First-principles data

Calculations on gaseous Co(CO)(N2) (name: carbonyl(dinitrogen)cobalt) with ωB97M-V//ωB97X-D3(BJ) (remark: not checked against measurements; spin-contaminated) yield an adiabatic electron affinity (EA_a) of 0.47 eV.
Calculations on gaseous SeCl3 (name: selenium trichloride) with r2SCAN-D4//ωB97X-D3(BJ) (remark: this method's mean absolute error is over its lab check's limit) yield an adiabatic electron affinity (EA_a) of 3.75 eV.